First-principles data

## GaAl6SbAs6 (Cm)
r²SCAN results
density: 4.013 g/cm^3
average nearest-neighbor distance: 2.470 angstrom
lattice constant a: 13.47 angstrom
lattice constant b: 4.065 angstrom
cell length c: 12.19 angstrom
conventional unit-cell parameter β: 95.73 deg

## BaSrZrTiO6 (P4/nmm)
r²SCAN results
density: 5.708 g/cm^3
average nearest-neighbor distance: 2.151 angstrom
lattice constant a: 5.742 angstrom
cell length c: 8.119 angstrom

## InSbSTe2 (Pm)
GGA-PBEsol results
density: 6.043 g/cm^3
average nearest-neighbor distance: 2.755 angstrom
lattice constant a: 7.120 angstrom
lattice constant b: 4.133 angstrom
cell length c: 10.16 angstrom
conventional unit-cell parameter β: 105.7 deg

## Ti2GeO6 (C2)
GGA-PBE results
density: 2.679 g/cm^3
average nearest-neighbor distance: 1.784 angstrom
lattice constant a: 9.505 angstrom
lattice constant b: 5.659 angstrom
cell length c: 6.094 angstrom
conventional unit-cell parameter β: 91.47 deg